{"formula": "AlBN2", "sg": "Pmma", "xc": "DFT (LDA)", "formation energy per atom [eV atom⁻¹]": -1.11}
{"formula": "NbSnS4", "sg": "P2/m", "xc": "optB88-vdW", "remark": "doubtful: it includes the strain energy of another functional's geometry", "formation energy per atom [eV atom⁻¹]": -0.76}
{"formula": "FeSi-type RuSi", "xc": "DFT-PBE", "formation energy per atom [eV atom⁻¹]": -0.63, "experimental value": "RuSi (phase not stated): formation enthalpy -67 kJ/mol (298 K)"}
{"formula": "FeMn3Si4", "sg": "R3", "xc": "DFT-PBEsol", "formation energy per atom [eV atom⁻¹]": -0.59}
{"formula": "CaSO4", "sg": "F-43m", "xc": "WC", "formation energy per atom [eV atom⁻¹]": -2.04, "experimental value": "CaSO4 (Cmcm): formation enthalpy -1425.2 kJ/mol (single crystal, 298 K)"}
{"formula": "Cd3HgSe4", "sg": "P3m1", "xc": "PET-OMAD-S (machine-learned potential)", "formation energy per atom [eV atom⁻¹]": -0.47}
{"formula": "Ni4TiPbO8", "sg": "F-43m", "xc": "RPBE", "remark": "not the ground state; doubtful: it includes the strain energy of another functional's geometry", "formation energy per atom [eV atom⁻¹]": -1.06}
{"formula": "V6Mn7Ga13", "sg": "R-3m", "xc": "DFT-PBE", "formation energy per atom [eV atom⁻¹]": -0.14}
{"formula": "Li9Ge4", "sg": "P6_3/mmc", "xc": "revPBE+D3(BJ)", "remark": "doubtful: it includes the strain energy of another functional's geometry", "formation energy per atom [eV atom⁻¹]": -0.41}
{"formula": "HfTi2NbSi8", "sg": "Amm2", "xc": "DFT (r2SCAN)", "remark": "doubtful: it includes the strain energy of another functional's geometry", "formation energy per atom [eV atom⁻¹]": -0.50}
{"formula": "Ag2TaNbO6", "sg": "R3", "xc": "DFT (r2SCAN)", "remark": "doubtful: it includes the strain energy of another functional's geometry", "formation energy per atom [eV atom⁻¹]": -2.18}
{"formula": "SbNbSe4", "sg": "P-6m2", "xc": "PET-MAD-S 1.6 (machine-learned potential)", "remark": "doubtful: it includes the strain energy of another functional's geometry", "formation energy per atom [eV atom⁻¹]": -0.41}
{"formula": "NbSiGeC", "sg": "R3m", "xc": "PET-OMAD-S (machine-learned potential)", "formation energy per atom [eV atom⁻¹]": 0.28}
{"formula": "CoNiGeSi", "sg": "Pm", "xc": "DFT-PBEsol", "formation energy per atom [eV atom⁻¹]": -0.46}
{"formula": "Zn2GaIn3O8", "sg": "R-3m", "xc": "MACE-MPA-0 (machine-learned potential)", "formation energy per atom [eV atom⁻¹]": -1.71}
{"formula": "BaPbP", "sg": "P-6m2", "xc": "MACE-MPA-0 (machine-learned potential)", "formation energy per atom [eV atom⁻¹]": -0.51}